Simulation summary

crystal & symmetry & method & result \\
\hline
Y4MgSe3S4 & Cm & r2SCAN & magnetic moment 0.00 μB/atom \\
BaRh2Pb2 & I4/mmm & r2SCAN & computed band gap 0.00 eV \\
hexagonal Ca$_2$CuZn$_2$P$_3$ & P6$_3$/mmc & r²SCAN+rVV10 & density 4.12 g/cm³; energy above competing phases -1 meV/atom; cohesive energy 3.73 eV/atom \\
trigonal Co$_2$H & P$\bar{3}$m1 & r2SCAN & magnetic moment 1.12 μB/atom \\
monoclinic LiTi$_2$V$_2$O$_6$ & C2/m & r2SCAN & formation energy -2.81 eV/atom \\
CrVO4-type InPO$_4$ & Cmcm & r2SCAN & formation energy -2.25 eV/atom \\
orthorhombic Sm$_3$Tl$_5$ & Cmcm & r2SCAN & volume 27.7 Å³/atom \\
hexagonal U$_3$O$_8$ & - & r²SCAN+rVV10 & magnetic moment 0.00 μB/atom \\